First-principles data

When DyInSe₂ (No. 166) is calculated with PBEsol, the average band velocity magnitude at EF is 0.651 10⁵ m/s, the degree of spin polarisation around EF is -89.99 % and the maximum site-projected spin moment is 4.733 μB.
We ran PET-MAD-S 1.6 (machine-learned potential) on Rb₂SrZn₂S₄ (No. 12) (in the Cs₂SrZn₂S₄ lattice) and found that its incompressibility is 18 GPa.
When Ni₄Au₃ (No. 139) is calculated with r2SCAN (remark: doubtful), the frequency of the lowest Γ-point optical mode (negative values denote imaginary frequencies) is 46.74 cm-1.
When Sc₄NiIn₃ (No. 123) (FM) is calculated with SCAN, the calculated bandgap is 0.00 eV.
We ran r2SCAN on Ge2Si11C (Imm2) (on the lattice of Sn2Si11C) (remark: doubtful: the gap is so narrow that the bands may be crossed or inverted) and found that its calculated bandgap is 0.05 eV.
We ran r2SCAN on LaLuO3 (Pnma) (-3.6% biaxial strain in the (100) plane) and found that its lattice parameter along the a axis is 6.211 Å, its b-axis length is 8.085 Å, its lattice constant c is 5.616 Å, its mass density is 8.524 g/cm^3, its average nearest-neighbour interatomic distance is 2.207 Å and its minimum first-shell coordination distance d_min of O is 2.166 Å.
When H₃GaNF₃ (No. 39) (under biaxial strain of +2.25% in the (010) plane, other dimensions fixed) is calculated with PBEsol, the E_strain is 1.911 meV per atom and the ⟨σ∥⟩ (tension positive) is 2.280 GPa.
We ran r²SCAN-L on FeNi4Cd3 (P4/mmm) and found that its average volume per atom is 14.2 Å³/atom.